r2SCAN meta-GGA gives Sr2CuGe (R3m) a density of 3.914 g/cm³, a mean distance to the nearest neighbour of 2.856 Å, a lattice constant a of 4.337 Å, a lattice constant c of 24.33 Å and a mean distance from the Cu site to its 3 nearest neighbours of 2.504 Å.
DFT (PBEsol) gives FeMnNbSc (P4/nmm) a density of 7.235 g/cm³ and a mean distance to the nearest neighbour of 2.609 Å.
DFT (PBEsol) gives GaAu2Ge2 (Cmc21) a density of 9.893 g/cm³, a mean distance to the nearest neighbour of 2.552 Å, a lattice constant a of 4.181 Å, a lattice constant b of 12.60 Å, a lattice constant c of 7.760 Å and a mean distance from the Ge site to its first shell of neighbours of 2.690 Å.
HSE06 hybrid DFT predicts that Mg6GeO8 (Fm-3m) (-0.8% biaxial strain in the (001) plane) has a density of 3.953 g/cm³, a mean distance to the nearest neighbour of 1.995 Å, a shortest distance from Mg to its first shell of neighbours of 2.078 Å, a longest distance from Mg to its first shell of neighbours of 2.114 Å and a strain normal to the (001) plane of 0.555 %.
r2SCAN meta-GGA predicts that ZnMg5Ca8 (Cmmm) (at 4 GPa) has a density of 2.122 g/cm³, a mean distance to the nearest neighbour of 3.164 Å, a shortest distance from Zn to its first shell of neighbours of 3.161 Å, a longest distance from Zn to its first shell of neighbours of 3.162 Å and a change in volume of -12.11 %.
r2SCAN meta-GGA predicts that Sn3MgN (Pm-3m) has a density of 6.019 g/cm³, a mean distance to the nearest neighbour of 2.585 Å, a lattice constant a of 4.774 Å and a mean distance from the Sn site to its 2 nearest neighbours of 2.387 Å.
r2SCAN meta-GGA gives CrW4Nb2Ta (R-3m) a density of 14.90 g/cm³, a mean distance to the nearest neighbour of 2.666 Å, a lattice constant a of 4.500 Å, a lattice constant c of 21.99 Å and a mean distance from the Cr site to its 8 nearest neighbours of 2.720 Å.
r2SCAN meta-GGA gives Ga4SbSe3 (I4/mmm) a density of 6.218 g/cm³, a mean distance to the nearest neighbour of 2.733 Å, a lattice constant a of 5.562 Å, a lattice constant c of 11.01 Å and a mean distance from the Ga site to its 6 nearest neighbours of 2.772 Å.
r²SCAN+D3(BJ) gives Pt3NbS4Se4 (P-6m2) a density of 7.751 g/cm³, a mean distance to the nearest neighbour of 2.487 Å, a lattice constant a of 3.470 Å, a lattice constant c of 23.06 Å and a mean distance from the Pt site to its 6 nearest neighbours of 2.469 Å.
DFT (PBEsol) predicts that Mn2SnAl (P4/mmm) has a density of 7.391 g/cm³, a mean distance to the nearest neighbour of 2.637 Å, a lattice constant a of 3.193 Å, a lattice constant c of 5.632 Å and a mean distance from the Sn site to its 14 nearest neighbours of 2.864 Å.
HSE06 hybrid DFT gives YLaCu2S4 (I-4m2) a density of 4.836 g/cm³, a mean distance to the nearest neighbour of 2.603 Å, a lattice constant a of 5.584 Å, a lattice constant c of 10.64 Å and a mean distance from the Cu site to its 6 nearest neighbours of 2.716 Å.
r2SCAN meta-GGA gives CoNb4 (Ibam) a density of 8.522 g/cm³, a mean distance to the nearest neighbour of 2.548 Å, a lattice constant a of 5.937 Å, a lattice constant b of 11.44 Å, a lattice constant c of 4.939 Å and a mean distance from the Nb site to its first shell of neighbours of 2.961 Å.